PBEsol on rescaled r2SCAN geometries run on Pt (No. 225), bound vacancy–chlorine pair, chlorine with 9 Pt in its first coordination shell (remark: not checked against measurements; run without spin, though r2SCAN would give the crystal moments; the small cell strains the interstitial, raising its energy) finished: interstitial Cl–vacancy binding energy without zero-point correction (positive = attractive) = 3.68 eV, trapping energy of interstitial chlorine at the vacancy (positive if trapping is favourable, including r2SCAN zero-point energy) = 3.72 eV